amorphous Al2O3 with 7.2 OH groups/nm², F atom (bonded to Ta, and to Al of the surface) of intact adsorbed TaF5, at a coverage of 0.90/nm² by r²SCAN+rVV10 (remark: one small patch, and a learned potential made the glass; the surface is metastable, as it has a lower form; a bond of the surface opens) -> interatomic distance between bonded F and Ta atoms 2.15 angstrom, bond length between adsorbate F and surface Al 1.79 angstrom, height h above the top non-H atom of the adsorbate-free slab -0.2 angstrom
bare RuAl(110) surface, F atom (bonded to Ta, and to Ru of the surface; one of 2 alike) of intact adsorbed TaF5, at a coverage of 1.00/nm² by r²SCAN+rVV10 -> interatomic distance between bonded F and Ta atoms 1.95 angstrom, bond length between adsorbate F and surface Ru 2.26 angstrom, height h above the top non-H atom of the adsorbate-free slab 2.3 angstrom